An O atom (bonded to 2 Ga and 1 Zn; 3.54 Å from the defect) at interstitial H (charge -1; as a hydroxyl; nearest metals Zn at 2.4 Å, Zn at 2.6 Å, Zn at 2.6 Å, Zn at 2.6 Å and Zn at 2.7 Å) in amorphous Ga-Zn oxide (Ga:Zn = 1:2) was studied in LAK on r2SCAN geometries (remark: such values missed their lab check; a learned potential made the glass; metals trap two of the electrons, and in HSE06 such forms are almost never as stable as charge +1; includes a lasting rearrangement of the glass), where its quadrupole coupling C_Q of ¹⁷O equals 4.44 MHz.

Within LAK on r2SCAN geometries, an O atom (bonded to 2 In and 2 Zn; 2.61 Å from the defect) at an O vacancy holding one H (charge +1; as H on metal; the missing O was bonded to 3 In and 1 Zn; nearest metals In at 2.2 Å, In at 2.5 Å, Zn at 2.5 Å, In at 2.5 Å and In at 3.0 Å) in amorphous InGaZnO_x (In/Ga/Zn molar ratio 1/3/6) (remark: such values missed their lab check; a learned potential made the glass) is found to have a quadrupole coupling C_Q of ¹⁷O of 2.46 MHz.

Within r2SCAN with semicore states, an O atom (bonded to 3 Ga at 1.82 to 1.98 Å) (the higher in coupling of 2 such) in Ga2O3 in the amorphous phase (undefected host, quenched structure no. 5) (remark: such values missed their lab check; a learned potential made the glass; the sign means little, as η is near 1) is found to have a quadrupole coupling C_Q of ¹⁷O of 5.21 MHz.

An O atom (bonded to 2 In and 1 Ga at 1.86 to 2.10 Å) in amorphous In-Ga-Zn oxide (In:Ga:Zn = 2:1:2) (defect-free, quenched sample 7) was studied in LAK on r2SCAN geometries (remark: such values missed their lab check; a learned potential made the glass), where its quadrupole coupling C_Q of ¹⁷O equals 5.66 MHz.

Within r2SCAN with semicore states, an O atom (bonded to 1 Ga and 2 Zn at 1.83 to 1.90 Å) in amorphous Ga-Zn oxide (Ga:Zn = 1:1) (defect-free, quenched sample 3) (remark: such values missed their lab check; a learned potential made the glass; the sign means little, as η is near 1) is found to have a quadrupole coupling C_Q of ¹⁷O of -4.15 MHz.

An O atom (bonded to 2 Ga and 1 Zn; 3.10 Å from the defect) at an O vacancy with one H 3.9 Å away (charge -1; as H on metal; the missing O was bonded to 2 Ga and 1 Zn; the metals nearest to the vacant site are Zn at 1.2 Å, Ga at 1.8 Å, Ga at 2.2 Å, Zn at 3.1 Å and Zn at 3.6 Å) in amorphous InGaZnO_x (In/Ga/Zn molar ratio 1/3/2) was studied in HSE06 on r2SCAN geometries (remark: such values missed their lab check; a learned potential made the glass; metals trap two of the electrons, and in HSE06 such forms are almost never as stable as charge +1; includes a lasting rearrangement of the glass), where its quadrupole coupling C_Q of ¹⁷O equals 4.25 MHz.

An O atom (bonded to 2 Ga and 1 Zn at 1.83 to 2.03 Å) in amorphous Ga-Zn-O with Ga:Zn = 2:1 (undefected host, quenched structure no. 4) was studied in r2SCAN with semicore states (remark: such values missed their lab check; a learned potential made the glass; the sign means little, as η is near 1), where its quadrupole coupling C_Q of ¹⁷O equals 3.88 MHz.

Within r2SCAN with semicore states, an O atom (bonded to 1 In, 1 Ga and 2 Zn at 1.84 to 2.22 Å) in amorphous InGaZnO_x (In/Ga/Zn molar ratio 2/1/3) (undefected host, quenched structure no. 6) (remark: such values missed their lab check; a learned potential made the glass) is found to have a quadrupole coupling C_Q of ¹⁷O of -2.44 MHz.

An O atom (bonded to 1 In and 3 Zn; 2.65 Å from the defect) at an O vacancy (charge +2; the missing O was bonded to 1 In and 3 Zn; nearest metals Zn at 2.0 Å, Zn at 2.1 Å, Zn at 2.5 Å, In at 2.8 Å and In at 2.9 Å) in amorphous In-Zn-O with In:Zn = 1:2 was studied in HSE06 on r2SCAN geometries (remark: such values missed their lab check; a learned potential made the glass; includes a lasting rearrangement of the glass), where its quadrupole coupling C_Q of ¹⁷O equals 4.21 MHz.

Within LAK on r2SCAN geometries, an O atom (bonded to 3 In at 2.07 to 2.17 Å) in amorphous In-Zn oxide (In:Zn = 2:1) (defect-free, quenched sample 6) (remark: such values missed their lab check; a learned potential made the glass) is found to have a quadrupole coupling C_Q of ¹⁷O of 5.33 MHz.

Within LAK on r2SCAN geometries, an O atom (bonded to 2 In and 1 Ga at 1.82 to 2.11 Å) in amorphous In-Ga-O with In:Ga = 1:1 (undefected host, quenched structure no. 7) (remark: such values missed their lab check; a learned potential made the glass) is found to have a quadrupole coupling C_Q of ¹⁷O of 5.24 MHz.

Within r2SCAN with semicore states, an O atom (bonded to 1 In and 1 Ga at 1.79 to 2.01 Å) in amorphous InGaZnO_x (In/Ga/Zn molar ratio 2/3/1) (undefected host, quenched structure no. 6) (remark: such values missed their lab check; a learned potential made the glass) is found to have a quadrupole coupling C_Q of ¹⁷O of -6.38 MHz.